Computed values

compound, system, theory, remark, "P_min (q = 0), lowest principal value of the elastic dipole tensor P_ij (P > 0 for expansion) [eV]", median of the three elastic dipole tensor eigenvalues for the defect with charge 0 (positive when the crystal tends to expand) [eV], largest principal value of the elastic dipole tensor in charge state 0 (positive for lattice expansion) [eV]
baddeleyite-type hafnium dioxide, "Nb_Hf-Hᵢ associate, ground-state structure at each charge state q", HSE06, not checked against measurements, -4.8, -1.7, 0.6